Simulation summary

Compound  Space group  System  Theory  Result
Hf2TiO6  P-3m1  -  LDA  conduction-band effective mass 1.79 m_0
cobalt platinum nickel silicide (CoPtNi2Si4)  Pm, monoclinic  biaxial ε∥ = -1%, (010) plane  PBE  volume per atom 12.8 Å^3/atom